Computed values

With revTPSS, we obtain for LaPd2Ge2 [I4/mmm, tetragonal] a N(E) within ~0.2 eV of E_F of 0.559 states/eV per atom.

Calculations on Ca6TiO8 [Fm-3m, cubic] with GGA-PBEsol (remark: without LO-TO splitting) yield a top zone-centre optical mode of 575 cm⁻¹.

With SevenNet-l3i5 (machine-learned potential), we obtain for Sb2AlGaN4 [Pm, monoclinic] an enthalpy of formation of -0.18 eV/atom.

With PBE+D3, we obtain for TlAlPAs [P3m1, trigonal] (using the InAlPAs cell parameters) a bulk elastic modulus of 68 GPa.

Calculations on InGa3Al3Sb7 [Cm] with GGA-PBEsol yield an average distance from the Sb site to its 4 nearest neighbors of 2.683 Å.

With LDA, we obtain for LaLuFe2O6 [R32, rhombohedral] a magnetization M of 0.51 μ_B/atom.

With GGA-PBE, we obtain for Sr2Pd5Cd5 [P-6m2] (-1.2% biaxial strain in the (0001) plane) a cell length a of 5.680 Å, a c-axis length of 9.331 Å, a volumetric mass density of 8.086 g/cm3, a mean NN distance of 2.873 Å, a shortest Pd–X distance (X in the first shell) of 2.768 Å and a longest Pd–neighbour distance in the first coordination sphere of 2.907 Å.

With non-SCC DFTB (tight binding), we obtain for beta-SiC (remark: doubtful: it includes the strain energy of another functional's geometry) a total energy with respect to the P3m1 structure of -739.8 meV/atom.